HSE06 hybrid DFT gives PbBaSe2 [P63/mmc, hexagonal] an E_form of -1.40 eV/atom. MACE-MPA-0 (machine-learned potential) gives CaSb2O6 [C2/m, monoclinic] an E_form of -1.96 eV/atom. optB88-vdW predicts that Ir2SrBaGe6 [Amm2, orthorhombic] (remark: doubtful: it includes the strain energy of another functional's geometry) has an E_form of -0.49 eV/atom. r²SCAN+SOC gives AlGa2BN4 [P3m1, trigonal] an E_form of -0.79 eV/atom. DFT (PBEsol) predicts that ZnPt5Se [P4/mmm, tetragonal] has an E_form of -0.16 eV/atom. r2SCAN meta-GGA gives RuCrNb2 [Fm-3m, cubic] an E_form of -0.14 eV/atom. AM05 predicts that Pb5GeSe6 [C2/m, monoclinic] (remark: doubtful: it includes the strain energy of another functional's geometry) has an E_form of -0.46 eV/atom. DFT (PBEsol) predicts that PtTiY [P4/nmm, tetragonal] has an E_form of -0.82 eV/atom. MACE-MPA-0 (machine-learned potential) gives AuTi3 [P4/mmm, tetragonal] an E_form of -0.23 eV/atom. vdW-DF3-opt1 predicts that matlockite-type PbFI (remark: doubtful: it relaxed to a cell whose proportions differ from the given one's by over 8%) has an E_form of -1.75 eV/atom. TM gives AuSrO2 [C2/m, monoclinic] an E_form of -1.58 eV/atom. DFT-LDA predicts that ZnMg3Si4As8 [P1, triclinic] (remark: doubtful: it includes the strain energy of another functional's geometry) has an E_form of -0.25 eV/atom. MACE-MPA-0 (machine-learned potential) predicts that Ba3Sr [I4/mmm] has an E_form of 0.01 eV/atom. optPBE-vdW predicts that Zn2CdMgS4 [Cm, monoclinic] has an E_form of -1.05 eV/atom. DFT (PBEsol) gives Hg3MgS3Se [R3m, rhombohedral] an E_form of -0.48 eV/atom. optB88-vdW predicts that Al5AgTaTi [P4/mmm, tetragonal] (remark: doubtful: it includes the strain energy of another functional's geometry) has an E_form of -0.17 eV/atom. DFT (PBEsol) predicts that Nb2AlScO8 [P2, monoclinic] has an E_form of -3.05 eV/atom. r2SCAN meta-GGA predicts that Fe7ZnN2 [I4/mmm, tetragonal] has an E_form of 0.03 eV/atom. r2SCAN meta-GGA gives Ga3In2Sb5 [I-4m2, tetragonal] an E_form of -0.22 eV/atom. HSE06 hybrid DFT gives BaAu2SiTe4 [I222] an E_form of -0.63 eV/atom. r2SCAN meta-GGA gives Na8SF6 [R-3, rhombohedral] an E_form of -2.49 eV/atom. MS-B86bl gives SnAuAg4 [C2, monoclinic] an E_form of -0.07 eV/atom. PET-MAD-S 1.6 (machine-learned potential) gives CaKP [P4/nmm, tetragonal] an E_form of -0.78 eV/atom. rev-vdW-DF2 predicts that Zn4Cd2MgO7 [R3m, rhombohedral] (remark: doubtful: it includes the strain energy of another functional's geometry) has an E_form of -1.59 eV/atom. WC gives Ag2Sr2AsPO8 [Amm2, orthorhombic] an E_form of -1.95 eV/atom. rev-vdW-DF2 gives Sn5Ge4Si3 [P3m1, trigonal] (remark: doubtful: it includes the strain energy of another functional's geometry) an E_form of 0.14 eV/atom. DFT (PBEsol) gives Ga3Ru2Y [P6/mmm, hexagonal] an E_form of -0.45 eV/atom. r²SCAN+D3(BJ) predicts that NbS2Br2 [P-1, triclinic] has an E_form of -1.16 eV/atom. MS0 predicts that BiRb2SbO4 [C2, monoclinic] has an E_form of -1.51 eV/atom. r2SCAN meta-GGA predicts that Ni2Ta [Fd-3m, cubic] has an E_form of -0.22 eV/atom. SevenNet-l3i5 (machine-learned potential) predicts that V4C2PS [P-6m2, hexagonal] has an E_form of -0.72 eV/atom. rev-vdW-DF2 gives Sc2GeTe [R-3m, rhombohedral] an E_form of -1.07 eV/atom.